Computed values

transition-state theory on r²SCAN+rVV10 predicts that the reaction Mo(cht)(CO)3 → C10H7MoO3* + H* (by C-H scission; Mo(cht)(CO)3 = tricarbonyl(cycloheptatriene)molybdenum) at a full inhibitor layer of aniline (bound by aniline → C6H6N* + ½ H2; 2.7 per nm²), less one molecule per cell, on bare W(110) surface (1.48 nm² cell, gas at 10 Pa) (remark: not checked against measurements; with estimated vibrations) has an activation energy for reaction out of the adsorbed state from the Arrhenius equation at 250 °C of 0.46 eV, a lg(A/s⁻¹) for the forward reaction of the adsorbed reactant, T = 250 °C of 13.1, a log10 of the forward rate constant from the adsorbed state (s⁻¹) at 250 °C of 8.7, a log10(k_rev/s⁻¹) at 250 °C of 2.6 and a log10 of the reactive uptake coefficient at 250 °C of 0.0.
r²SCAN+rVV10 predicts that the reaction Ru(EtCp)(NC4H4) → C11H12NRu* + H* (by C-H scission; Ru(EtCp)(NC4H4) = (ethylcyclopentadienyl)(pyrrolyl)ruthenium) at a full inhibitor layer of butanethiol (bound by BuSH → C4H9S* + ½ H2; 6.1 per nm²) on bare Cu(111) surface (1.48 nm² cell) (remark: not checked against measurements; a surface atom is drawn up, over an unknown barrier; from a constrained structure, not a true saddle) has a saddle-point energy relative to the isolated reactants of 4.45 eV, a reaction barrier from the adsorbed state of 4.84 eV and a ΔETS = ETS(with inhibitor) − ETS(without inhibitor), best site on each surface of 4.47 eV.
optB88-vdW//r²SCAN+rVV10 predicts that the reaction Cl* + MoO2Cl2 → MoO2Cl3* (bound by one of its O in the place of that Cl) on chlorinated monoclinic HfO2(-111), with 2.3 terminal Cl and 6.9 bridging Cl per nm² (1.31 nm² cell) (remark: not checked against measurements; includes the strain of a crowded layer) has a ΔEr for forming the adsorbed products from the non-interacting reactants of -0.51 eV.
transition-state theory on optB88-vdW//r²SCAN+rVV10 predicts that the reaction O-H* + Hf(OtBu)4 → O-Hf(OtBu)3* + tBuOH (Hf(OtBu)4 = tetrakis(tert-butoxo)hafnium) on TiN(111) with θ(O) = 1 at the next N sites and θ(H) = 1/3 on top of the O (1.62 nm² cell, gas at 10 Pa) (remark: r2SCAN+rVV10 missed its lab check on sticking probabilities; a lower, reacted state exists; no saddle was found) has a log10 of the site-normalised net rate (s⁻¹) at 150 °C, parallel reactions not considered of 4.1, a log10 of the site-normalised net rate (s⁻¹) at 250 °C, parallel reactions not considered of 4.0, a log10 of the site-normalised net rate (s⁻¹) at 350 °C, parallel reactions not considered of 3.9 and a log10 of the site-normalised net rate (s⁻¹) at 450 °C, parallel reactions not considered of 2.7.
transition-state theory on rev-vdW-DF2//r²SCAN+rVV10 predicts that the reaction Cl* + Hf(MeCp)2Me(OMe) → Me* + Hf(MeCp)2Cl(OMe) (Hf(MeCp)2Me(OMe) = methoxo(methyl)bis(methylcyclopentadienyl)hafnium) on (101) surface of α-cristobalite SiO2 with an areal chlorine density of 4.9 nm⁻² (1.63 nm² cell, gas at 10 Pa) (remark: this method missed its lab check on sticking probabilities; a higher saddle may lie on the way; with estimated vibrations) has a log10 of the forward rate constant from the adsorbed state (s⁻¹) at 250 °C of -1.3.
transition-state theory on optB88-vdW//r²SCAN+rVV10 gives the reaction MoO2Br* + H2 → MoHOBr(OH)* on amorphous WO3 with a surface OH density of 4.1 per nm², a proxy for native tungsten oxide, with the product of O-H* + MoO2Br2 → O-MoO2Br* + HBr in place (1.46 nm² cell, gas at 10 Pa) (remark: not checked against measurements; one patch of a glass that a learned potential made; with estimated vibrations) a log10 of the forward rate constant from the adsorbed state (s⁻¹) at 250 °C of -4.3.
transition-state theory on rev-vdW-DF2//r²SCAN+rVV10 gives the reaction [C6H5N]H* + Ru(EtCp)2 → [C6H5N]Ru(EtCp)* + EtCpH (Ru(EtCp)2 = bis(ethylcyclopentadienyl)ruthenium) at a full inhibitor layer of aniline (bound by aniline → C6H6N* + ½ H2; 3.3 per nm²) on bare Ru(10-10) surface (0.92 nm² cell, gas at 10 Pa) (remark: not checked against measurements; a spectator ligand has slipped on or left its metal; an unconfirmed saddle; crowded by its periodic images; its electronic state is in doubt; r2SCAN+rVV10's magnetism here may be an artefact; with estimated vibrations) a log10 of the forward rate constant from the adsorbed state (s⁻¹) at 250 °C of -15.6.
HSE06-D3(BJ)//r²SCAN+rVV10 gives the reaction MoO2Cl2 → MoO2Cl2* (between the inhibitors) at a full inhibitor layer of 3-hexyne (bound by hexyne + H* → C6H11*; 2.8 per nm²), less one molecule per cell, on w-CoO(0001) with a bridging OH density of 5.7 × 10¹⁴ cm⁻² (Co native oxide model) (1.40 nm² cell) (remark: not checked against measurements; a surface atom is drawn up, over an unknown barrier; the reference layer relaxed to a lower form) a ΔEr for forming the adsorbed products from the non-interacting reactants of -2.18 eV.